Computed values

According to GLLB-SC, K2MgCl4 (I4/mmm) has a computed ΔE_g (smallest vertical gap minus band gap, GLLB-SC) of 0.22 eV.
At the GLLB-SC level, Y2BrF5 (P21/c) shows a computed ΔE_g (smallest vertical gap minus band gap, GLLB-SC) of 0.00 eV.